We ran HSE06 on CaSn4Te5 in I4/m and found that its calculated VBM–CBM gap is 0.8 eV.
When HgBe3F6 in R3m (gap: G0W0) is calculated with the Bethe-Salpeter equation (on r²SCAN's bands), the lowest singlet exciton binding energy from the Bethe–Salpeter equation is 1.936 eV, the splitting between the lowest singlet and the lowest bright exciton is 0.000 meV, the energy of the first non-dark singlet exciton relative to the lowest singlet is 0.000 meV, the total oscillator strength f_tot of the first bright exciton is 0.29 per nm³, the oscillator strength f of the lowest-energy bright exciton, maximized over light polarization is 0.4 per nm³ and the exciton singlet–triplet splitting is 1031.8 meV.
When the (11-1) face of (S4)(S6)(As4O6)2 in Cm is calculated with r²SCAN+rVV10, the γ_surf is 0.1 J m⁻².
When trifluorosulfonium tetrafluoroborate in P21/m is calculated with HSE06+D3, the calculated VBM–CBM gap is 7.5 eV.